Calculated properties

Compound & System & Method & Remark & Result \\
\hline
β-trisilicon tetranitride & nearest-neighbor Si(N)–H(i) pair, 3-fold Si-coordinated N site, mean distance 1.74 Å, total magnetic moment 1 μB for q = -1 and 0 μB for q = -2, metastable configuration for q = -1 & HISS & one charge is never the lowest (negative U); the pair isn't bound at some charges; such values missed their lab check & lattice relaxation energy in charge state -1, starting from the relaxed structure of charge state -2 1.15 eV; S_HR in charge state -1, from the geometry of charge state -2 34; effective vibrational quantum ħΩ at charge -1 along the generalized coordinate Q between charge states -1 and -2 29 meV; lattice relaxation energy in charge state -2, starting from the relaxed structure of charge state -1 1.49 eV; S_HR in charge state -2, from the geometry of charge state -1 38; effective vibrational quantum ħΩ at charge -2 along the generalized coordinate Q between charge states -1 and -2 35 meV \\
polar orthorhombic (Pca21) ZrO2 with La on 6.25% of the cation sites and compensating vacancies on 1.56% of the O sites & (001) film at +1% biaxial strain, one quasi-random Zr30La2O63 cell, uniform polarization reversal with the polar and spacer layers swapping roles & r2SCAN+rVV10 & - & V/N_cation at the transition state 35.17 Å3; theoretical band gap (at the transition state) 3.98 eV \\